At the DFT (r2SCAN) level, tetragonal BeZnGe2As4 (space group #121) (remark: without LO-TO splitting) shows a highest zone-center phonon of 522 cm⁻¹.
According to PET-OMAD-S (machine-learned potential), rhombohedral HgZn3Se3Te (space group #160) has a lowest optical phonon at the zone centre (negative if imaginary) of 23.94 cm⁻¹.
According to DFT (r2SCAN), Mg2CdZn2S5 (space group I-4m2) (-1.5% biaxial strain in the (001) plane) has a lowest optical phonon at the zone centre (negative if imaginary) of 46.37 cm⁻¹, a mean electronic relative permittivity of 4.704, a long-wavelength refractive index (mean over directions) of 2.169 and a birefringence (extraordinary less ordinary index) of -0.001.
According to hybrid DFT (HSE06), K3SbTe3 (space group R3m) has a calculated smallest direct gap of 1.682 eV and a hole mass (harmonic mean over directions) of 0.725 m_e.
According to HSEsol, tetragonal PtS (at 6 gigapascals) has a calculated band gap of 1.55 eV. In experiments on PtS (tetragonal, B17, P42/mmc), the band gap is 0.64 eV (polycrystal, thermal gap, p-type).
At the DFT (r2SCAN) level, Ru2NiAl3 (space group P-3m1) (+4.5% biaxial strain in the (0001) plane) shows a lowest optical phonon at the zone centre (negative if imaginary) of 160.0 cm⁻¹.
According to DFT-PBEsol, Fe5Sn (space group Cmmm) has a formation energy of 0.10 eV per atom.
At the hybrid DFT (HSE06) level, CsZnTlF4 (space group I4mm) shows a calculated smallest direct gap of 5.738 eV.
According to LAK, LuSi (space group Cmcm) (remark: doubtful) has a mean Fermi velocity of 5.663 10⁵ m/s.
At the PET-OMat-S (machine-learned potential) level, trigonal Ir2Ga3 (space group #164) shows an elastic constant C44 of 39.48 GPa, a Poisson's ratio (Hill average) of 0.360, a longitudinal speed of sound in a polycrystal of 4.300 km/s, a transverse speed of sound in a polycrystal of 2.010 km/s and an elastic Debye temperature of 265.8 K.
According to PET-OMat-S (machine-learned potential), trigonal MgCd3Te4 (space group #156) (remark: without LO-TO splitting) has a highest zone-center phonon of 247 cm⁻¹.
At the hybrid DFT (HSE06) level, rhombohedral CdMg3SeTe3 (space group #160) (at 2 gigapascals) shows a calculated band gap of 2.26 eV.